{"formula": "amorphous SiO2 of low density", "case": "one HF molecule, at one cell's bottleneck, in a ring of 9 Si and 9 O atoms, centred 2.56 Å from the nearest atom of the undisturbed glass, closest contact H to O 2.08 Å, at the transition state", "xc": "r2SCAN+rVV10", "remark": "the glass is a bond-switching model; a lower path may be missing", "harmonic wavenumber ν̃ of the highest-frequency guest mode in a rigid glass matrix [cm^-1]": 3930, "2nd highest harmonic frequency from the guest-only partial Hessian [cm^-1]": 420, "3rd highest harmonic frequency from the guest-only partial Hessian [cm^-1]": 220, "4th highest harmonic frequency from the guest-only partial Hessian [cm^-1]": 140, "5th highest harmonic frequency from the guest-only partial Hessian [cm^-1]": 70}